First-principles data

In3PbPd12 in #229 / DFT-PBE / energy of mixing ΔE_mix (reference states: Pd3In and Pd3Pb, both in space group Pm-3m): 4.184 meV per atom
InPb3Pd12 in #229 / DFT-PBEsol (remark: doubtful: it includes the strain energy of another functional's geometry) / energy of mixing ΔE_mix (reference states: Pd3In and Pd3Pb, both in space group Pm-3m): 1.896 meV per atom